Task: estimate the r2SCAN on r2SCAN+rVV10 geometries result for an O atom (bonded to H and O, and to Hf of the surface; donating an H bond to O) of intact adsorbed H2O2 on bare m-HfO₂(1̄11) surface (adsorbed at an areal density of 0.76/nm²) (remark: at best metastable, as a reacted form is lower).
Answer: O Bader charge (ground state) -0.73 e

Q: What does r2SCAN meta-GGA give for the hydrogen-tantalum pair (Hᵢ–Ta_{Zr}) in monoclinic zirconium dioxide (P2₁/c, No. 14) (charge state 0)?
A: The Bader partial charge q on one oxygen atom lying 2.9 Å from the defect center is -1.34 e, the avg. Bader charge (3 O sites, 3.0 Å from defect center) is -1.31 e, the Bader partial charge q on one zirconium atom lying 3.1 Å from the defect center is 2.66 e, the Bader partial charge q on one oxygen atom lying 3.5 Å from the defect center is -1.36 e, the Bader partial charge q on one zirconium atom lying 3.6 Å from the defect center is 2.66 e and the Bader partial charge q on one zirconium atom lying 3.7 Å from the defect center is 2.66 e.